DFT results

With DD-PBE0 on HSE06 geometries, we obtain for the sulfur-magnesium pair (S_O–Mg_Ga) in beta-Ga2O3 (space group No. 12) (charge 0, spin 1/2, on the O site with 3 Ga at a mean 1.91 Å and the Ga site with 6 O at a mean 2.00 Å, about C1 symmetry, nucleus: Mg with 5 O at 1.97 to 2.14 Å and 1 S at 2.55 Å, part of the defect, 2.55 Å from the atom with the most spin) (remark: this charge is never the stable one) a magnesium-25 quadrupole coupling constant eQV_zz/h of 7.22 MHz and a spin density integrated over the atom's Voronoi cell of 0.036 electrons. Calculations on the dissociation of adsorbed SiHCl3 into adsorbed SiHCl2 and Cl on CH2CHCH2-precovered Ni/Si-terminated NiSi(111) (1.7 CH2CHCH2/nm²) (cell cross-section 1.16 nm^2) with RPBE//rev-vdW-DF2 (remark: any barrier to entering the layer is left out; the saddle is mainly another motion than the bond's breaking) yield an energy of the activated complex relative to the reactant in the gas phase of 0.89 eV. With r²SCAN, we obtain for an O atom (bonded to 4 Zn at 1.91 to 2.07 Å) in amorphous gallium zinc oxide with an atomic Ga:Zn ratio of 1:5 (defect-free, melt-quenched sample 4) (remark: such values missed their lab check; a learned potential made the glass) a C_Q (e²qQ/h) of ¹⁷O of -2.13 MHz and a quadrupolar asymmetry parameter ηQ of 0.76. Calculations on the reaction AlCl3* → AlCl2* + Cl* on Al-terminated RuAl(100) precovered with 11.2 CO per nm² (1.07 nm² cell) with harmonic transition-state theory on RPBE//rev-vdW-DF2 (remark: it may split as it lands; the saddle has no imaginary mode on a rigid slab; the layer rearranges into a higher form than its reference, and a lower one may exist; may be too fast, as any rise to the separated fragments isn't counted; the reactant is unbound in this method, so this means little) yield a log10(k1/s⁻¹), forward step, T = 200 °C of -31.7, a log10(k1/s⁻¹), forward step, T = 300 °C of -24.4 and a log10(k1/s⁻¹), forward step, T = 400 °C of -19.2. Calculations on Ti(NMe2)4 adsorbed on bare GaN(10-10) (intact molecule, surface coverage 1.01 nm^-2) with r2SCAN+rVV10 (remark: not checked against measurements; partly dissociated, with a bond stretched by over 18%) yield an E_ads (negative for stable adsorption) of -4.08 eV. With r²SCAN, we obtain for S trapped at a vacancy of N in TiAlN2 (space group I41/amd) (S next to 3 Al and 3 Ti and 2 N, including the vacancy's formation, S taken from S2 gas, removed N referred to the pure element) (remark: not checked against measurements) a solution energy without ZPE correction of 3.35 eV and a ZPE-corrected solution energy of 3.41 eV. Calculations on a freestanding 1.37 nm (112) film of Al3Ti (space group No. 139) (Al3Ti-type (D0₂₂), slab of 6 atomic layers) with RPBE on rescaled r2SCAN geometries (remark: functionals differ widely on its moments) yield an electronic density of states at the Fermi energy, N(EF) of 0.596 states/(eV atom). With detailed balance with unit sticking on r2SCAN+rVV10//rev-vdW-DF2, we obtain for CuCl on Al/Cu-terminated η2-CuAl(001) (axis setting b < c < a) (remark: the same calculation in rev-vdW-DF2 missed its lab check on binding energies) a log₁₀ of the desorption rate coefficient in s⁻¹ at 200 °C of -24.6, a log₁₀ of the desorption rate coefficient in s⁻¹ at 300 °C of -17.5 and a log₁₀ of the desorption rate coefficient in s⁻¹ at 400 °C of -12.6. Calculations on an O atom (bonded to 3 In; 3.67 Å from the defect) at interstitial H (charge -1; as H on metal; nearest metals Zn at 1.6 Å, In at 2.4 Å, Ga at 2.9 Å, In at 3.0 Å and In at 3.0 Å) in amorphous oxide with a metal composition of In:Ga:Zn = 4:1:1 with LAK on r2SCAN geometries (remark: such values missed their lab check; a learned potential made the glass; usually not the lowest form at this charge) yield a C_Q (e²qQ/h) of ¹⁷O of 4.52 MHz. With optB88-vdW//rev-vdW-DF2, we obtain for the conversion of adsorbed Mo(CH2CHCHCH2)3 and adsorbed oxygen into adsorbed Mo(CH2CHCHCH2)2(CH2CHCCH2) and adsorbed OH on Mo(110) (remark: the same calculation in rev-vdW-DF2 missed its lab check; the barrier may be far too high, as the path may not begin at the reactant's lowest pose) an activation barrier with respect to the separately adsorbed reactants of 2.43 eV. With r2SCAN on r2SCAN+rVV10 geometries, we obtain for a C atom (in CH3; bonded to 3 H, and to Al of the surface) of reacted InMe3 (split into C2H6In (on O) and CH3 (on Al)) on clean amorphous Al2O3 surface (areal coverage of 0.90 per square nanometer) (remark: one small patch, and a learned potential made the glass; other products may be lower) an atoms-in-molecules (AIM) charge on C in the ground state of -0.70 e, a net Bader charge of the core-ionized carbon atom, core-hole charge included of -1.34 e and an adsorbate Bader electron gain in the core-hole state (overstates charge transfer) of 0.16. With r²SCAN, we obtain for a Zn atom (bonded to 4 O; 3.88 Å from the defect) at interstitial H (charge +1; as a hydroxyl; nearest metals Zn at 2.4 Å, Ga at 2.4 Å, Zn at 2.6 Å, In at 2.7 Å and Ga at 2.8 Å) in amorphous oxide with a metal composition of In:Ga:Zn = 1:1:4 (remark: such values missed their lab check; a learned potential made the glass; includes a lasting rearrangement of the glass) a ⁶⁷Zn NMR quadrupolar coupling parameter C_Q of -16.8 MHz and a quadrupolar asymmetry parameter ηQ of 0.30. Calculations on a Si dangling bond (backed by three O) with added SH near the interface of SiO2 on Si0.5Ge0.5(001) strained to Si (3.2 Å from interface 2 on the amorphous SiO2 side) with HISS (remark: one site in one model; the site was built around H, so may be tight; a lower structure may be missing; its depth differs with its charge; not checked against measurements) yield a binding energy (positive if bound) relative to a free SH radical, charge 0 before and after of 4.02 eV, a SH removal energy to a free SH radical with EF at the Si0.5Ge0.5 valence-band maximum of 4.02 eV, an Eb relative to an isolated SH radical (positive if bound), EF at midgap of Si0.5Ge0.5 of 4.02 eV and a binding energy (positive if bound) relative to a free SH radical, Fermi level at the CBM of Si0.5Ge0.5 of 4.02 eV. With r2SCAN+rVV10, we obtain for the band of the bend of OH bonded to Si (mixed with the Si-O stretch of OH bonded to Si; the lower in wavenumber of 2 such; 2 modes per cell) at the reacting site after the step Hf-O-H* + AlMe3 → Hf-O-AlMe2* + CH4 (earlier: HfCl4 binds at O-H and loses Cl as HCl, then H2O replaces the grafted group's Cl with OH, releasing HCl (three times)) on hydroxylated (101) face of α-cristobalite SiO2 with 4.9 OH nm⁻² present as single silanols (supercell cross-section 1.6 nm²) (remark: such values missed their lab check in r2SCAN+rVV10; the product may have lower forms) an intensity-weighted band centre (harmonic) of 896 1/cm. Calculations on the reaction HCl(g) → HCl(surface, split or whole) on (001) surface of monoclinic WO3, bare at first, then loaded with 0.9 HCl per nm² (1.08 nm^2 surface supercell) with HSE06//r2SCAN+rVV10 (remark: not checked against measurements) yield a cumulative average reaction energy up to this coverage, starting from zero of -0.22 eV. Calculations on an In atom (bonded to 6 O; 2.72 Å from the defect) at interstitial H (charge -1; as a hydroxyl; nearest metals Ga at 2.4 Å, In at 2.7 Å, Ga at 3.0 Å, Ga at 3.3 Å and Ga at 3.4 Å) in amorphous oxide with a metal composition of In:Ga:Zn = 1:4:1 with r²SCAN (remark: not checked against measurements; a learned potential made the glass; metals trap two of the electrons, and in HSE06 such forms are almost never as stable as charge +1; includes a lasting rearrangement of the glass; without the cell's charged background, about 0.2 eV higher per unit of positive charge; with the core hole its sign may differ) yield an In 1s BE shift (initial state only) vs. mean In BE of the defect-free film of 0.15 eV and an initial-state In 1s core-level binding energy shift relative to the same atom in the defect-free structure of 0.69 eV.